DFT results

Within r2SCAN+rVV10, La6NiAs2 (#189) is found to have an electrons per atom (filled shells, La 5d) of 2.3, a band centre from the Fermi level (filled shells, La 5d) of -1.64 eV, an electrons per atom (filled shells, La 4f) of 0.2, a band centre from the Fermi level (filled shells, La 4f) of -1.34 eV, an electrons per atom (filled shells, Ni 3d) of 8.8 and a band centre from the Fermi level (filled shells, Ni 3d) of -2.03 eV. Ca2TaWO6 (#14) was studied in r2SCAN+U, where its electrons per atom (filled shells, Ta 5d) equals 2.4, its band centre from the valence band top (filled shells, Ta 5d) equals -5.78 eV, its electrons per atom (filled shells, W 5d) equals 4.0, its band centre from the valence band top (filled shells, W 5d) equals -3.04 eV, its electrons per atom (filled shells, O 2p) equals 5.1 and its band centre from the valence band top (filled shells, O 2p) equals -4.43 eV. Within r²SCAN, MgRhGe (P4/nmm) is found to have an electrons per atom (filled shells, Rh 4d) of 8.5, a band centre from the Fermi level (filled shells, Rh 4d) of -3.24 eV, an electrons per atom (filled shells, Ge 4s) of 1.6, a band centre from the Fermi level (filled shells, Ge 4s) of -9.33 eV, an electrons per atom (filled shells, Ge 4p) of 3.4 and a band centre from the Fermi level (filled shells, Ge 4p) of -3.66 eV. Within r²SCAN, Ta4GeB (P4/mcc) is found to have an electrons per atom (filled shells, Ta 5d) of 4.0, a band centre from the Fermi level (filled shells, Ta 5d) of -2.60 eV, an electrons per atom (filled shells, Ge 4s) of 1.2, a band centre from the Fermi level (filled shells, Ge 4s) of -10.11 eV, an electrons per atom (filled shells, Ge 4p) of 2.9 and a band centre from the Fermi level (filled shells, Ge 4p) of -4.47 eV. Within r²SCAN, La21Cr8Sn7C12 (R3m) is found to have an electrons per atom (filled shells, Sn 5s) of 1.4, a band centre from the Fermi level (filled shells, Sn 5s) of -6.72 eV, an electrons per atom (filled shells, Sn 5p) of 3.2, a band centre from the Fermi level (filled shells, Sn 5p) of -1.28 eV, an electrons per atom (filled shells, C 2p) of 3.2 and a band centre from the Fermi level (filled shells, C 2p) of -2.88 eV. Within r²SCAN, ZnAs2 (I4122) is found to have an electrons per atom (filled shells, Zn 3d) of 10, a band centre from the valence band top (filled shells, Zn 3d) of -6.86 eV, an electrons per atom (filled shells, As 4s) of 1.8, a band centre from the valence band top (filled shells, As 4s) of -10.42 eV, an electrons per atom (filled shells, As 4p) of 3.7 and a band centre from the valence band top (filled shells, As 4p) of -2.88 eV. Within r2SCAN+rVV10, Rb2SnTe2S (#2) is found to have an electrons per atom (filled shells, Rb 4p) of 6.0, a band centre from the valence band top (filled shells, Rb 4p) of -10.65 eV, an electrons per atom (filled shells, Sn 5s) of 1.3, a band centre from the valence band top (filled shells, Sn 5s) of -7.73 eV, an electrons per atom (filled shells, Sn 5p) of 2.1 and an electrons per atom (filled shells, Te 5s) of 1.8. Within r2SCAN+rVV10, Ga2(SO4)(TeO3)(OH)2 (#11) is found to have an electrons per atom (filled shells, Ga 4s) of 0.5, a band centre from the valence band top (filled shells, Ga 4s) of -6.52 eV, an electrons per atom (filled shells, Ga 4p) of 0.8, a band centre from the valence band top (filled shells, Ga 4p) of -4.54 eV, an electrons per atom (filled shells, H 1s) of 0.3 and a band centre from the valence band top (filled shells, H 1s) of -5.87 eV. C13H10AgF3N4O3S (#2) was studied in r2SCAN+rVV10, where its electrons per atom (filled shells, Ag 4d) equals 9.8, its band centre from the valence band top (filled shells, Ag 4d) equals -2.14 eV, its electrons per atom (filled shells, C 2p) equals 2.6, its band centre from the valence band top (filled shells, C 2p) equals -5.71 eV, its electrons per atom (filled shells, O 2p) equals 4.8 and its band centre from the valence band top (filled shells, O 2p) equals -3.70 eV. Y2CuSi2 (#12) was studied in r²SCAN, where its electrons per atom (filled shells, Y 4d) equals 2.2, its band centre from the Fermi level (filled shells, Y 4d) equals -2.51 eV, its electrons per atom (filled shells, Cu 3d) equals 9.7, its band centre from the Fermi level (filled shells, Cu 3d) equals -3.77 eV, its electrons per atom (filled shells, Si 3p) equals 3.1 and its band centre from the Fermi level (filled shells, Si 3p) equals -3.04 eV. Within r2SCAN+rVV10, Ag2TeSe2S (Cc) is found to have an electrons per atom (filled shells, Ag 4d) of 9.8, a band centre from the valence band top (filled shells, Ag 4d) of -3.57 eV, an electrons per atom (filled shells, Te 5s) of 1.9, a band centre from the valence band top (filled shells, Te 5s) of -12.28 eV, an electrons per atom (filled shells, Te 5p) of 3.3 and an electrons per atom (filled shells, Se 4p) of 4.6. La6SbO12 (#148) was studied in r²SCAN, where its electrons per atom (filled shells, La 5d) equals 1.1, its band centre from the Fermi level (filled shells, La 5d) equals -1.82 eV, its electrons per atom (filled shells, La 4f) equals 0.2, its band centre from the Fermi level (filled shells, La 4f) equals -0.94 eV, its electrons per atom (filled shells, Sb 5s) equals 0.8 and its band centre from the Fermi level (filled shells, Sb 5s) equals -6.87 eV.